We ran r2SCAN+rVV10 on K2Li2Se4U (C2/m, No. 12) and found that its field gradient Vzz (K) is -0.53 ×10²¹ V/m², its field gradient's asymmetry (K) is 0.22, its quadrupole coupling size (K) is 0.774 MHz, its highest NQR line (K) is 0.390 MHz, its field gradient Vzz (Li) is -0.029 ×10²¹ V/m² and its field gradient's asymmetry (Li) is 0.26. We ran r2SCAN+rVV10 on Cl4HoNa (P2/c, No. 13) and found that its formation energy is -2.52 eV/atom. We ran r2SCAN on NbNiPt2 (Pmmn, No. 59) and found that its states at the Fermi level per eV per atom of its element (Nb 4d) is 0.51, its states at the Fermi level per eV per atom of its element (Ni 3d) is 0.67 and its states at the Fermi level per eV per atom of its element (Pt 5d) is 0.22. We ran HSE06 on NaTlCeF6 (P-31c) and found that its calculated least direct gap is 3.41 eV, its calculated band gap with spin-orbit coupling is 3.32 eV and its calculated least direct gap with spin-orbit coupling is 3.32 eV.